Calculations on Al₄Co₂Cu in C2/m with PBEsol yield a mean atomic volume of 13.4 A^3/atom. With r2SCAN, we obtain for L21 AlFe₂V ((001) biaxial strain, ε = -0.5%) a mean atomic volume of 11.2 A^3/atom. Calculations on Cd4ZnHgSe5Te in Cm (+3% uniaxial strain along [001]) with r2SCAN yield a mean atomic volume of 29.1 A^3/atom. With PBEsol, we obtain for fergusonite GdNbO₄ ((001) biaxial strain, ε = +1%) a mean atomic volume of 12.6 A^3/atom. With r2SCAN, we obtain for Ba₂BrSb in R3̄m (remark: doubtful: two programs disagree under PBEsol) a mean atomic volume of 42.7 A^3/atom. Calculations on Co₅Ni₄Rh in P3m1 ((0001) biaxial strain, ε = -2.25%) with MACE-MPA-0 (machine-learned potential) yield a mean atomic volume of 11.0 A^3/atom. With HSE06, we obtain for CuNiTi₄ in P4/mmm (4 GPa) a mean atomic volume of 14.5 A^3/atom. With PBEsol, we obtain for MgLa2Zn3 in P4/mmm a mean atomic volume of 22.3 A^3/atom. With r2SCAN, we obtain for CLu₃Tl in Pm3̄m a mean atomic volume of 21.6 A^3/atom. Calculations on CSe2 in P42/mnm (at 1 GPa) with HSE06+D3 yield a mean atomic volume of 29.2 A^3/atom. Calculations on Hf3Ti3CoSb2 in P-62m with PBEsol yield a mean atomic volume of 18.5 A^3/atom. With PBEsol, we obtain for H₂I₄KRb in I422 (+1.5% uniaxial deformation along [100]) a mean atomic volume of 35.2 A^3/atom. Calculations on CaCu₄Mg₄Sr in P1̄ with PET-OMat-S (machine-learned potential) yield a mean atomic volume of 22.3 A^3/atom. With PBEsol, we obtain for SbTa₅ in Cmmm (0.5 GPa) a mean atomic volume of 18.0 A^3/atom. Calculations on Nb6Cr7 in R-3m with PBEsol yield a mean atomic volume of 14.3 A^3/atom. Calculations on YRh2P2 in P4/nmm with PET-OMat-S (machine-learned potential) yield a mean atomic volume of 16.1 A^3/atom. Calculations on B₂GaLuO₆ in R3̄ ((0001) biaxial strain, ε = +3%) with PBEsol yield a mean atomic volume of 10.2 A^3/atom. With PET-OMAD-S (machine-learned potential), we obtain for Mo₃V₂W₂ in C2/m a mean atomic volume of 14.8 A^3/atom. Calculations on Br₂H₄Pb₃ in P3̄m1 with PBEsol yield a mean atomic volume of 21.1 A^3/atom. Calculations on Ba2MnTaO6 in Fm-3m with PBEsol yield a mean atomic volume of 13.0 A^3/atom. Calculations on AgCr₄O₈Zn in F4̄3m with r2SCAN yield a mean atomic volume of 10.8 A^3/atom. Calculations on Cl₃CsGa in Pm3̄m with MACE-MPA-0 (machine-learned potential) yield a mean atomic volume of 28.6 A^3/atom. With MACE-MPA-0 (machine-learned potential), we obtain for Cd₂O₈SiSn₂ in C2/m (5 GPa) a mean atomic volume of 12.7 A^3/atom. Calculations on BCCoSc in Pmm2 with r2SCAN yield a mean atomic volume of 11.1 A^3/atom.